DFT results

We ran the study of doping limits (r²SCAN+rVV10, against HSE06's band edges) on SrCa3Se4 (space group P-3m1) and found that its n-type doping limit (E_CBM − E_F) is -0.54 eV, its p-type Fermi-level pinning energy above the valence-band maximum is -0.67 eV and its max(n-type doping limit below CBM, p-type doping limit above VBM) is -0.54 eV.

When IrLa31O48 (space group R-3) is calculated with the study of doping limits (r²SCAN, against HSE06's band edges), the n-type doping limit (E_CBM − E_F) is 2.41 eV.